DFT results

- non-crystalline SiO2 with 4.1 surface OH groups per square nanometer, reaction [C2H3O2]* + Ru(EtCp)2 → EtCp* + [C2H3O2]Ru(EtCp) (Ru(EtCp)2 = bis(ethylcyclopentadienyl)ruthenium) at a full inhibitor layer of acetic acid (bound by AcOH + OH* → C2H3O2* + H2O; 3.4 per nm²), less one molecule per cell,, lateral cell area: 1.45 nm²: HSE06-D3(BJ)//r2SCAN+rVV10 (remark: not checked against measurements; one patch of a glass that a learned potential made; the slab has a lower form) reaction energy (from the separated reactants to the adsorbed products) 1.65 eV, reaction energy (from the separated reactants to the separated products) 2.84 eV